HSE06 on r2SCAN+rVV10 geometries predicts that a 5-layer stack of BN in Ab Bc Ca Ab Ca stacking (sites lettered from the bottom, anions in capitals) (remark: not checked against measurements) has a valence band maximum at the K point with respect to the top-surface vacuum level of -6.388 eV, a layer-resolved VBM weight (layer 1, numbered bottom to top) of 100 %, a layer-resolved VBM weight (layer 2, numbered bottom to top) of 0.00 %, a layer-resolved VBM weight (layer 3, numbered bottom to top) of 0.00 %, a layer-resolved VBM weight (layer 4, numbered bottom to top) of 0.00 % and a layer-resolved VBM weight (layer 5, numbered bottom to top) of 0.00 %.
optB86b-vdW gives a 5-layer stack of MoS2 in AbA BcB CbC AcA CbC stacking (stacking listed bottom to top, anions in uppercase) (remark: not checked against measurements) a vacuum-aligned VBM (upper-side vacuum) of -5.524 eV and a CB edge position vs. top vacuum level of -4.544 eV.